Simulation summary

Formula & Symmetry & Theory & Result \\
\hline
FeNbO$_4$ (iron orthoniobate) & Pnc2 & r2SCAN with spin–orbit coupling & anisotropy constant K 0.17 MJ/m³; magnetic anisotropy ΔE 0.070 meV per magnetic atom \\
C$_{12}$H$_8$MnN$_{10}$ & P-1 & r2SCAN with spin–orbit coupling & anisotropy constant K 0.0085 MJ/m³; magnetic anisotropy ΔE 0.019 meV per magnetic atom \\
ordered MnCo$_2$Ga$_{0.75}$Al$_{0.25}$ & R-3m & r2SCAN with spin–orbit coupling & anisotropy constant K -0.58 MJ/m³; magnetic anisotropy ΔE -0.056 meV per magnetic atom \\
Li$_6$FeN$_4$ & P4$_2$/nmc & r2SCAN with spin–orbit coupling & anisotropy constant K 0.028 MJ/m³; magnetic anisotropy ΔE 0.017 meV per magnetic atom \\
Sc$_3$Fe$_7$Al$_2$ & R-3m & r2SCAN with spin–orbit coupling & anisotropy constant K -0.25 MJ/m³; magnetic anisotropy ΔE -0.040 meV per magnetic atom \\
K$_3$GdAs$_2$S$_8$ & C2/c & r2SCAN with spin–orbit coupling & anisotropy constant K 0.089 MJ/m³; magnetic anisotropy ΔE 0.21 meV per magnetic atom \\
Fe$_2$Co$_2$Ni & I4/mmm & r2SCAN with spin–orbit coupling & anisotropy constant K 0.52 MJ/m³; magnetic anisotropy ΔE 0.037 meV per magnetic atom; μ₀H_a 0.60 T; magnetic hardness parameter κ 0.37; upper bound on (BH)_max 751 kJ/m³ \\
La$_2$FeCuC & P4/mmm & r2SCAN with spin–orbit coupling & anisotropy constant K -0.25 MJ/m³; magnetic anisotropy ΔE -0.17 meV per magnetic atom \\
FeNi$_2$Au & Pmmm & r2SCAN with spin–orbit coupling & anisotropy constant K 0.57 MJ/m³; magnetic anisotropy ΔE 0.061 meV per magnetic atom; μ₀H_a 1.4 T; magnetic hardness parameter κ 0.82; upper bound on (BH)_max 214 kJ/m³ \\
Sc$_2$CoPt & P4/mmm & r2SCAN with spin–orbit coupling & anisotropy constant K -7.54 MJ/m³; magnetic anisotropy ΔE -3.2 meV per magnetic atom \\
Hf3Ni12Zn & P4/mmm & r2SCAN with spin–orbit coupling & anisotropy constant K 0.16 MJ/m³; magnetic anisotropy ΔE 0.20 meV per magnetic atom \\
Ni$_{15}$ZnAl$_4$ & P4/mmm & r2SCAN with spin–orbit coupling & anisotropy constant K 0.012 MJ/m³; magnetic anisotropy ΔE 0.0011 meV per magnetic atom \\
ScCo$_3$B & Pm-3m & r2SCAN with spin–orbit coupling & anisotropy constant K -0.36 MJ/m³; magnetic anisotropy ΔE -0.043 meV per magnetic atom \\
MgMn2Ga2 & P4/mbm & r2SCAN with spin–orbit coupling & anisotropy constant K 0.13 MJ/m³; magnetic anisotropy ΔE 0.031 meV per magnetic atom; μ₀H_a 0.31 T; magnetic hardness parameter κ 0.40; upper bound on (BH)_max 172 kJ/m³ \\
RbFeTeO$_6$ & P312 & r2SCAN with spin–orbit coupling & anisotropy constant K 0.013 MJ/m³; magnetic anisotropy ΔE 0.011 meV per magnetic atom \\
Y2ZrFe9 & R-3m & r2SCAN with spin–orbit coupling & anisotropy constant K -0.58 MJ/m³; magnetic anisotropy ΔE -0.073 meV per magnetic atom \\